[MACE-MPA-0 (machine-learned potential)] NiPd7Cu4Sn4 (P-43m) (remark: doubtful: the cell and its end members may not have kept one structure): enthalpy of mixing ΔH_mix from the Fm-3m end members Ni₂CuSn and Pd₂CuSn = 6.774 meV/atom